First-principles data

| Compound | Symmetry | Case | Functional | Remark | Substitution energy [eV] |
|---|---|---|---|---|---|
| TlHgAsS3 | Cmce, No. 64 | Hg-site Au (Au_Hg), 1-in-4 replacement | PBEsol | doubtful | 0.9 |
| Pb4S2SeTe | Pmm2, No. 25 | Te-site I (I_Te), 1-in-4 replacement | HSE06 | doubtful: it includes the strain energy of another functional's geometry | 0.5 |
| Ca2Pd6Si | R-3m, No. 166 | Si-site Pb (Pb_Si), 1-in-4 replacement | vdW-DF3-opt1 | doubtful: it includes the strain energy of another functional's geometry | 2.7 |
| AgIn3As2Te2 | P-4m2, No. 115 | In-site Tl (Tl_In) (next to 2 As and 2 Te), 1-in-12 replacement | SCAN+rVV10 | doubtful: it includes the strain energy of another functional's geometry | 0.8 |